{"compound": "Fr2PtH2", "space_group": "I4/mmm", "system": "Pd_{Pt}, 1/5 substitution", "method": "HSE06", "remark": "doubtful: it includes the strain energy of another functional's geometry", "substitution energy E_sub [eV]": 0.19}